Computed values

gaseous AsClBr (name: bromochloroarsenic) was studied in ωB97X-D3(BJ), where its ω_1 (harmonic, 3 modes in ascending order) equals 141 1/cm, its ω_2 (harmonic, 3 modes in ascending order) equals 320 1/cm and its ω_3 (harmonic, 3 modes in ascending order) equals 431 1/cm. SiH₃Cl(ads) on a-HfO₂, OH site density 6.7 /nm² (undissociated, 0.84 molecules/nm²) was studied in ωB97M-V//r²SCAN+rVV10 (remark: not checked against measurements; one small patch, and a learned potential made the glass; at best metastable, as a reacted form is lower in r2SCAN+rVV10), where its energy of adsorption, negative when adsorption is favorable equals -0.63 eV.